According to r²SCAN+rVV10, orthorhombic KLi5Se3 (space group Amm2, orthorhombic) has an energy above the lowest-energy combination of other phases of 27 meV atom⁻¹. At the r²SCAN+rVV10 level, triclinic Li2Si6O13 (space group P-1, triclinic) shows an energy above the lowest-energy combination of other phases of 39 meV atom⁻¹. According to r²SCAN, orthorhombic LiClO4 (lithium perchlorate) (space group Pna21, orthorhombic) has an energy above the lowest-energy combination of other phases of 62 meV atom⁻¹. According to r²SCAN+rVV10, rhombohedral MnBr3 (manganese(III) bromide) (space group R3, rhombohedral) has an energy above the lowest-energy combination of other phases of 21 meV atom⁻¹. At the HSE06+D3 level, rhombohedral SiI3 (disilicon hexaiodide) (space group R-3, rhombohedral) shows an energy above the lowest-energy combination of other phases of -16 meV atom⁻¹. At the r²SCAN level, sulvanite-type copper tantalum sulfide shows an energy above the lowest-energy combination of other phases of -64 meV atom⁻¹. According to r²SCAN, hexagonal Sc3Ir3SiP2 (space group P-62m, hexagonal) has an energy above the lowest-energy combination of other phases of -76 meV atom⁻¹ and an electronic density of states at the Fermi level N(E_F) of 0.35 per eV per atom. According to r²SCAN, hexagonal YTe (yttrium monotelluride) (space group P63/mmc, hexagonal) has an energy above the lowest-energy combination of other phases of 16 meV atom⁻¹ and an electronic density of states at the Fermi level N(E_F) of 0.62 per eV per atom. According to r²SCAN, monoclinic Ac2NiPd (space group C2/m, monoclinic) has an energy above the lowest-energy combination of other phases of 28 meV atom⁻¹. According to r²SCAN+rVV10, hexagonal ScBC (space group P-6m2, hexagonal) has an energy above the lowest-energy combination of other phases of 23 meV atom⁻¹ and an electronic density of states at the Fermi level N(E_F) of 0.09 per eV per atom. At the r²SCAN level, orthorhombic LiSi8 (space group Pmm2, orthorhombic) shows an energy above the lowest-energy combination of other phases of 105 meV atom⁻¹ and an electronic density of states at the Fermi level N(E_F) of 0.31 per eV per atom. At the r²SCAN+rVV10 level, monoclinic TeBr2Cl2 (space group P2/c, monoclinic) shows an energy above the lowest-energy combination of other phases of 9 meV atom⁻¹.